Calculated properties

CF3CO on Ir(111) with 5.8 preadsorbed O atoms per nm², A = 1.03 nm² / r²SCAN+rVV10//rev-vdW-DF2 (remark: the same calculation in rev-vdW-DF2 missed its lab check on clean surfaces) / formation energy relative to H2O(g), CH4(g), HF(g) and H2(g) 3.98 eV / ΔΔE_ads vs. clean surface (positive = weaker binding) 0.27 eV
gas-phase oxidative addition IrCp + CH3OH → IrH(CH3O)Cp / ωB97M-V//ωB97X-D3(BJ) / κ_Eck at 100 °C for the highest TS along the path on the singlet PES 1 / κ_Eck at 200 °C for the highest TS along the path on the singlet PES 1 / κ_Eck at 300 °C for the highest TS along the path on the singlet PES 1 / κ_Eck at 400 °C for the highest TS along the path on the singlet PES 1
3C-SiC (space group F-43m), Pt on Si's site, charge +1, 1 unpaired electron / r²SCAN (remark: rough, as its electronic state depends on the k-points; sensitive to a small gap between the defect's levels) / Pt self-force constant along the softest principal axis 14.2 eV/Å² / on-site IFC of Pt (intermediate axis) 19.9 eV/Å² / on-site spring constant k_max of platinum in the direction of greatest stiffness 19.9 eV/Å²
gaseous AlMe2(iPr), name: isopropyldimethylaluminium / binary-encounter-Bethe (BEB) theory on G0W0 levels//ωB97X-D3(BJ) (remark: this method missed its lab check) / maximum total electron-impact ionization cross section 19.2 Å²
reaction Ru(Me-amd)2(CO)2* + O* → Ru(CH3NC(CH3)NCH2)(Me-amd)(CO)2* + OH* on Ru(0001) precovered with 7.5 O per nm², 1.59 nm² cell, Me-amd: N,N'-dimethylacetamidinate / harmonic transition-state theory on r²SCAN+rVV10//rev-vdW-DF2 (remark: the same calculation in rev-vdW-DF2 missed its lab check on clean surfaces' barriers; may be too fast, as any rise to the separated fragments isn't counted) / log10 k_fwd (s⁻¹ per site, unit coverages) at 200 °C -3.6 / log10 k_fwd (s⁻¹ per site, unit coverages) at 300 °C -0.8 / log10 k_fwd (s⁻¹ per site, unit coverages) at 400 °C 1.2
amorphous mixed oxide of indium, gallium and zinc in the atomic proportions 2:1:2, O atom (bonded to 2 In and 1 Zn; 3.06 Å from the defect) at an O vacancy (charge +2; the missing O was bonded to 2 In, 1 Ga and 1 Zn; nearest metals Ga at 1.6 Å, Zn at 1.9 Å, In at 2.5 Å, In at 2.7 Å and In at 3.3 Å) / HSE06 on r²SCAN geometries (remark: such values missed their lab check; a learned potential made the glass; includes a lasting rearrangement of the glass) / ¹⁷O quadrupolar coupling constant C_Q 5.49 MHz
CuI adsorbed on the Al/Cu-terminated (101) surface of θ-CuAl2 / detailed balance with unit sticking on RPBE//rev-vdW-DF2 (remark: the same calculation in rev-vdW-DF2 missed its lab check on binding energies) / log10 of the rate constant for desorption in s⁻¹ at 200 °C -10.5 / log10 of the rate constant for desorption in s⁻¹ at 300 °C -5.9 / log10 of the rate constant for desorption in s⁻¹ at 400 °C -2.7
ScF3(100) at its sixfold site, reaction ScBr2* + F* + HBr(g) → ScBr3* + HF(g) at a top Sc atom (originally bonded to 6 F), 1.62 nm² cell / RPBE//r²SCAN+rVV10 (remark: not checked against measurements; a state may be metastable) / ΔE of ligand uptake 1.28 eV
reactant complex of the gas-phase insertion SiH(N(CH3)2)3 + SiF2 → CH3N(CH3)Si(N(CH3)2)(SiHF2)N(CH3)CH3, multiplicity = 1 / r²SCAN-D4//ωB97X-D3(BJ) (remark: not checked against measurements) / relative enthalpy ΔH at 298 K (isolated reactants taken as zero) -71.7 kJ/mol
Mo(110) with a (2×1) half-layer of O in threefold hollows, band of the in-plane vibration of H bonded to three Mo (the lower in wavenumber of 2 such; 2 modes per cell) at the reacting site after the step H2 → H* + H* (H2 dissociates at a bond to H), simulation cell of 1.1 nm² / GGA-PBEsol (remark: not checked against measurements; the product may have lower forms) / IR intensity per cell with the field normal to the surface 0.4 km/mol
surface reaction Zn(C2H5)(ads) + WOF4(ads) → Zn(C2H5)F(ads) + WOF3(ads) on W(110) / RPBE//rev-vdW-DF2 (remark: a lower path, on which other bonds change too, may exist; only an estimate, as no saddle converged) / activation energy relative to the separately adsorbed reactants 1.20 eV
zinc-blende ZnS (space group F-43m), Ir on Zn's site / HSE06 / q_max (stable charge states) 2 e / lowest thermodynamically stable charge state -1 e
a-SiO2 with 4.1 OH/nm², etch step (*O)2Si(OH)2 + HF(g) + HF(g) → (*O)2SiF(OH) + HF(g) + H2O(g) (HF replacing OH, with a second HF as the proton's relay), initial d(Si–O) = 1.60, 1.63, 1.64, 1.64 Å at one Si site, 1.45 nm² supercell / r²SCAN+rVV10 (remark: one patch of a glass that a learned potential made; one site of one small amorphous model; the surface is metastable, as it has a lower form) / zero-point vibrational energy correction to the barrier from the adsorbed state -0.06 eV / zero-point vibrational energy correction to the TS energy, with separated reactants as the zero of energy 0.10 eV / ZPE correction to the co-adsorption energy of the two molecules in the pre-reaction state 0.16 eV / difference in zero-point vibrational energy between the separated products and the separated reactants 0.00 eV
amorphous mixed oxide of indium, gallium and zinc in the atomic proportions 1:4:1, Ga atom (neighbours O at 1.82, 1.86 and 1.87 Å; H at 1.59 Å; nearest metal Zn at 3.11 Å; 1.59 Å from the defect) at interstitial H (charge -1; as H on metal; nearest metals Ga at 1.6 Å, Zn at 1.8 Å, Ga at 2.8 Å, Ga at 2.9 Å and In at 3.1 Å) / LAK on r²SCAN geometries (remark: such values missed their lab check; a learned potential made the glass; usually not the lowest form at this charge; includes a lasting rearrangement of the glass) / NQCC C_Q for Ga-71 -12.5 MHz / η (EFG) 0.47
gaseous Y(OEt)3, name: triethoxoyttrium / binary-encounter-Bethe (BEB) theory on G0W0 levels//ωB97X-D3(BJ) (remark: not checked against measurements) / maximum total electron-impact ionization cross section 28.5 Å² / electron energy at the peak of the ionisation cross section 78 eV
InP (indium monophosphide), Si_In-P_In complex, most stable configuration of each charge state / HSE06 / min eig(Pij), elastic dipole tensor, q = +1, EF − E_VBM = 0 (positive for expansion) -17.9 eV / intermediate principal double-force moment of the defect (elastic dipole, positive = expansive), charge +1, Fermi level at the top of the valence band -16.6 eV / P_max(q = +1, EF = E_VBM), largest eigenvalue of the elastic dipole tensor (positive = expansion) 1.6 eV